Computed values

Compound & System & Functional & Remark & Ru–O(ligand) WBI & WBO(Ru–OH) & Lowest Ru–O(H2O) WBI & Ru–H₂O Wiberg bond order (highest value) \\
\hline
[Ru(HO2)(OH)(H2O)4]2+ cation in aqueous media & octahedral, triplet, ligand bound by 1 O, protonated at O; ligand, in any protonation state: peroxide & ωB97M-V/SMD//B3LYP-D4 with no outer waters & - & 0.89 & 0.93 & 0.28 & 0.38 \\
[Ru(NO3)(OH)(H2O)4]+ in aqueous media & octahedral, doublet, ligand bound by 1 O; ligand, in any protonation state: nitrate & ωB97M-V/SMD//B3LYP-D4 with no outer waters & a structure keeps a stray imaginary mode & 0.31 & 0.78 & 0.31 & 0.36 \\
aqueous [Ru(HO2)2(OH)(H2O)3] & octahedral, doublet, ligand bound by 2 O, protonated at O ×2; ligand, in any protonation state: peroxide & ωB97M-V/SMD//B3LYP-D4 with no outer waters & - & 0.55 & 0.64 & 0.23 & 0.30 \\